When monoclinic Br1 Lu1 Te1 (C2/m, no. 12) is calculated with r2SCAN+D4, the heat of formation is -1.8 eV/atom. We ran r2SCAN+rVV10 on orthorhombic Ag1 Cl6 K1 Mg2 (Pmc2$_{1}$, no. 26) and found that its atomic volume is 22 Å^3/atom. When fourfold-coordinated F adjacent to Ge and Sr in ZrO$_{2}$ at Δμ(O) = −3 eV is calculated with VASP (HSE06 single points, Freysoldt) (remark: Fermi level 2 eV below the conduction edge), the formation energy is 1.97 eV. We ran HSE on rhombohedral O12 Sc6 W1 (R$\bar{3}$, no. 148) and found that its calculated electronic band gap is 4.7 eV. We ran our DFT code (PBEsol) on Si: the Si(001) surface with 1 Ge, 1 O, 1 Si and 3 H added, structure c1d3f7 and found that its E − E$_{start}$ is -3.46 eV. When orthorhombic Pd2 Tl1 Y5 (Cmcm, no. 63) is calculated with r²SCAN, the atomic volume is 26 Å^3/atom. When MgHgO2 (R-3m) is calculated with r2SCAN+rVV10, the atomic volume is 13 Å^3/atom. We ran r²SCAN on tetragonal As1 La2 Os1 Si1 (P4/nmm, no. 129) and found that its atomic volume is 26 Å^3/atom. When cubic Laves phase ThMg$_{2}$ is calculated with r²SCAN, the crystal density is 5.97 g/cm³, the decomposition energy ΔE$_{d}$ (compound minus competing phases) is 2 meV atom⁻¹, the atomization energy per atom is 3.12 eV/atom and the Fermi-level density of states is 0.83 per eV per atom. We ran r²SCAN on Pr3Pd6Ga2 (Im-3m) and found that its crystal density is 9.08 g/cm³ and its Fermi-level density of states is 0.671 per eV per atom. When hexagonal Mg2 Sn1 (P$\bar{6}$2m, no. 189) is calculated with r²SCAN, the crystal density is 3.91 g/cm³, the decomposition energy ΔE$_{d}$ (compound minus competing phases) is 79 meV atom⁻¹, the atomization energy per atom is 2.41 eV/atom and the Fermi-level density of states is 0.25 per eV per atom. In the lab, Mg2 Sn1 (Fm-3m) shows a density of 3.53 g/cm³ (298 K). We ran VASP (PBEsol with hybrid band edges) on CdTe with 8% MgTe, doped with 10^17 cm⁻³ P, grown at 750 °C with anion share 0.65 (remark: in holes, at the solubility limit) and found that its log10 of the doping limit in cm⁻³ is 17.20. When cubic Ca1 H3 Rb1 (Pm$\bar{3}$m, no. 221) (element: H, temperature: 600, vacancies: 2) is calculated with PET-MAD, by classical dynamics (remark: an upper limit), the log₁₀ of the hydrogen self-diffusion coefficient (or its upper limit) from molecular dynamics with a universal machine-learning potential at 600 K with 2% of H sites vacant is -6.79 cm²/s and the log₁₀ H-ion conductivity (or upper bound) at 600 K with 2% H vacancies from MD with a universal interatomic potential is -1.75 S/cm. We ran r2SCAN+rVV10 on hexagonal Ba1 Na1 Sb1 (P6$_{3}$/mmc, no. 194) and found that its crystal density is 4.53 g/cm³, its decomposition energy ΔE$_{d}$ (compound minus competing phases) is 38 meV atom⁻¹ and its atomization energy per atom is 3.08 eV/atom. We ran VASP (PBEsol) on W Σ5(310) grain boundary with two B atoms and found that its grain-boundary energy γ$_{GB}$ is -2.42 J m⁻², its work of separation per unit area is 6.89 J m⁻² and its grain-boundary expansion e$_{GB}$ is 0.463 Å. We ran r²SCAN on trigonal As2 Ni3 Se2 (P$\bar{3}$m1, no. 164) and found that its atomic volume is 16 Å^3/atom. When the cubic Fe4 P12 Pr1(310) surface (Im$\bar{3}$, no. 204) (no spin) is calculated with r²SCAN, the surface energy per unit area is 1.6 J m⁻². When La3Al (Pm-3m) is calculated with r2SCAN+rVV10, the magnetization M is 0.0 μB per atom. We ran our DFT code (rVV10) on SiGeO$_{4}$-LAU at T = 258 K and p = 3 bar (Kr alone) and found that its guest diffusion barrier is 5.11 RT and its base-10 logarithm of the Henry's law coefficient in mmol/g/bar is 1.98. We ran GGA-PBEsol on ⅔ H + ⅓ OH on diamond (111) at −0.5% strain and found that its grafting energy is 0.307 eV per site. We ran r²SCAN on the C15 LaRu$_{2}$(111) surface (Fd$\bar{3}$m, no. 227) and found that its E$_{vac}$ − E$_{F}$ is 2.4 eV. When tetragonal N1 Te1 Th1 (I4/mmm, no. 139) is calculated with r2SCAN+rVV10, the crystal density is 8.34 g/cm³ and the atomization energy per atom is 6.29 eV/atom. We ran PBEsol, quasi-harmonic to first order on rhombohedral Ce1 La2 O4 S1 (R$\bar{3}$m, no. 166) and found that its direction-averaged linear CTE at 300 K from PBEsol is 10.4 ppm/K, its DFT-PBEsol average linear TEC in the range 300–1000 K is 11.3 ppm/K and its PBEsol Grüneisen parameter γ at 300 K is 1.84. We ran GGA-PBE on MnP-type MoAs (Pnma) and found that its crystal density is 8.64 g/cm³, its decomposition energy ΔE$_{d}$ (compound minus competing phases) is 51 meV atom⁻¹, its atomization energy per atom is 4.87 eV/atom and its Fermi-level density of states is 0.58 per eV per atom. We ran r²SCAN on orthorhombic O4 Rh1 Ta1 (Cmmm, no. 65) and found that its crystal density is 8.63 g/cm³, its atomization energy per atom is 6.27 eV/atom and its Fermi-level density of states is 0.04 per eV per atom. When Cu: the Cu(111) surface with 3 O and 3 H added, structure b06fcf is calculated with our DFT code (PBEsol), the E − E$_{start}$ is -3.65 eV. We ran GGA-PBE on the trigonal SrGe$_{2}$(10$\bar{1}$1) surface and found that its E$_{vac}$ − E$_{F}$ is 3.4 eV. When 10^20.47 cm⁻³ Ga-doped Ge–10 at.% Si grown at a temperature of 500 °C is calculated with our DFT code (r2SCAN), the log10 of the free hole concentration p in cm⁻³ is 20.47 and the log₁₀ of the solubility C$_{sol}$ in cm⁻³ is 20.63. We ran r²SCAN on orthorhombic Co2 Er2 Pb1 (Cmmm, no. 65) (remark: 4f moments left out) and found that its maximum magnetic moment on an individual atom is 1.60 μ_B, its volume magnetization μ$_{0M}$ is 0.00 T, its magnitude of the spin polarisation of the Fermi-level density of states is 0.0 % and its energy gain of the FM state over the most stable alternative spin configuration is -57.1 meV per magnetic atom. We ran r²SCAN on tetragonal Au2 Cs1 Sn2 (I4/mmm, no. 139) and found that its atomic volume is 32 Å^3/atom. When a H interstitial in monoclinic Hf1 O5 S1 (C2/c, no. 15) is calculated with r2SCAN, against HSE06's band edges, the donor level of interstitial hydrogen below the conduction-band minimum is 1.19 eV, the acceptor ionization energy is 4.48 eV and the trap depth of the deepest defect level, relative to the nearest band edge is 1.19 eV. We ran vdW-DF-cx on triclinic Br6 Cl1 Hf2 (P$\bar{1}$, no. 2) and found that its atomic volume is 30 Å^3/atom.